DFT results

[LDA] In2 N2 Sr1 (11-20) in P63/mmc, film 5.2 angstroms in thickness: WF = 3.3 eV
[MVS] SrMgAg2Zn2 in P-3m1, (11-20) surface, 9.0 Å film: WF = 3.5 eV
[PBEsol] NiCu2Al in I-4m2, (100) surface, 5.4 Å film: WF = 4.6 eV
[HISS] Nb5 Ta6 (100) in C2/m, film 11.7 angstroms in thickness: WF = 3.4 eV
[r2SCAN] Ga3 In1, slab model of the (100) surface, ~8 Å slab cut parallel to {110} of the tetragonal parent structure, with Pd occupying the outermost Ga sites: WF = 4.0 eV
[HSE06] PdAu2 in R-3m, (11-20) surface, 8.5 Å film: WF = 4.9 eV
[r2SCAN] AgCu9 in P4/mmm, (101) surface, 10.2 Å film: WF = 4.4 eV
[r2SCAN] Pt7 Sb2 Sn1 (100) in I4/mmm, film 4.0 angstroms in thickness (remark: doubtful): WF = 5.1 eV